Computed values

PBEsol predicts that polar orthorhombic (Pca21) HfO2 with Ba on 3.12% of the cation sites and compensating vacancies on 1.56% of the O sites (stress-free, one quasi-random Hf31BaO63 cell, single domain, axis 1 the long one and 3 along the polarization as counted from fluorite) (remark: not checked against measurements) has an elastic constant C11 of 369 GPa, an elastic constant C22 of 362 GPa, an elastic constant C33 of 365 GPa, an elastic constant C23 of 120 GPa, an elastic constant C13 of 111 GPa and an elastic constant C12 of 139 GPa.